Calculated properties

## Ga4CdSb4Se (No. 160)
r2SCAN+rVV10 results
specific heat cv at 298 K: 0.248 J/g·K

## NdSeF (No. 129)
r2SCAN meta-GGA results
specific heat cv at 298 K: 0.289 J/g·K

## NH4B3O5 (No. 15)
r2SCAN meta-GGA results
specific heat cv at 298 K: 1.05 J/g·K

## itsiite (CaBa2Si4B2O14)
r2SCAN meta-GGA results
specific heat cv at 298 K: 0.533 J/g·K

## CoSbS (P213)
r2SCAN meta-GGA results
specific heat cv at 298 K: 0.316 J/g·K

## CsUO2(NO3)3 (caesium uranyl nitrate) (No. 167)
r2SCAN meta-GGA results
specific heat cv at 298 K: 0.442 J/g·K

## LiLuF4 (LLF) (No. 88)
r2SCAN meta-GGA results
specific heat cv at 298 K: 0.483 J/g·K

## Al2BaSiS6 (No. 1)
r2SCAN meta-GGA results
specific heat cv at 298 K: 0.513 J/g·K

## MnNd2BaS5 (No. 140)
r2SCAN meta-GGA results
specific heat cv at 298 K: 0.327 J/g·K

## C5H5BF4KNO (Pbcm)
r2SCAN+rVV10 results
specific heat cv at 298 K: 1.01 J/g·K

## AgHg2AlTe4 (I-42m)
r2SCAN+rVV10 results
specific heat cv at 298 K: 0.184 J/g·K

## ScAl3N4 (Cm)
r2SCAN meta-GGA results
specific heat cv at 298 K: 0.704 J/g·K